DFT results

Calculations on In2Al6Sb5As3 [P3m1] (-1.5% biaxial strain in the (0001) plane, other dimensions held) with TASK yield a median energy of optical transitions of 4.980 eV. Calculations on orthorhombic BaAlCuS<sub>3</sub> [Cmcm] with vdW-DF2 yield a median energy of optical transitions of 5.468 eV. With TASK, we obtain for orthorhombic Al<sub>4</sub>CO<sub>4</sub> (aluminium tetraoxycarbide) [Cmc2<sub>1</sub>] a median energy of optical transitions of 11.49 eV. Calculations on triclinic Al<sub>3</sub>GaP<sub>4</sub>S<sub>12</sub>Se<sub>4</sub> [P1] with Hartree-Fock yield a median energy of optical transitions of 14.10 eV. With TM, we obtain for cubic FrKGaAgCl<sub>6</sub> [F-43m] a median energy of optical transitions of 8.471 eV. With rev-vdW-DF2, we obtain for orthorhombic CS<sub>2</sub> (carbon disulphide) [Cmce] (at 0.5 GPa) a median energy of optical transitions of 3.890 eV. With r2SCAN meta-GGA, we obtain for tetragonal BeCaO<sub>2</sub> [I-42d] (+1% biaxial strain in the (001) plane) a median energy of optical transitions of 10.07 eV, an energy relative to the unstrained structure of 1.568 meV per atom and an avg. in-plane stress (+ = tension) of 2.652 GPa. Calculations on orthorhombic LuHfNO<sub>2</sub> [Imma] with TASK yield a median energy of optical transitions of 8.637 eV.